First-principles data

According to PET-OMat-S (machine-learned potential), Zr2PtSi2 (P4/mbm) has an enthalpy of formation of -1.03 eV/atom.
At the GGA-PBEsol level, Cs2CaI3Cl (Immm) shows an enthalpy of formation of -1.92 eV/atom.
According to RPA@r2SCAN, CsRbPdH4 (I-4m2) has an enthalpy of formation of -0.29 eV/atom.
According to GGA-PBEsol, CoPt2 (Cmcm) has an enthalpy of formation of -0.07 eV/atom.
According to SevenNet-0 (machine-learned potential), TaTiCo3Ru3 (Pm) has an enthalpy of formation of -0.26 eV/atom.
At the SevenNet-l3i5 (machine-learned potential) level, NiCo3Ru (Cmcm) shows an enthalpy of formation of 0.06 eV/atom.
At the GGA-PBEsol level, a 2D slab of CoPtSe4 (P2/m) (1 layer) (remark: doubtful: it includes the strain energy of another functional's geometry) shows an enthalpy of formation of -0.26 eV/atom.
At the GGA-PBEsol level, CrIr2Zn (P4/mmm) shows an enthalpy of formation of -0.22 eV/atom.
At the vdW-DF2 level, Ca3PBr2Cl (P4/mmm) shows an enthalpy of formation of -2.23 eV/atom.
At the PET-OMAD-S (machine-learned potential) level, In5Sn2 (C2/m) shows an enthalpy of formation of 0.00 eV/atom.
According to GGA-PBEsol, Hf2ZrRu9C3 (P-3m1) has an enthalpy of formation of -0.38 eV/atom.
According to HSE06, TaNbSbO7F (Amm2) has an enthalpy of formation of -2.48 eV/atom.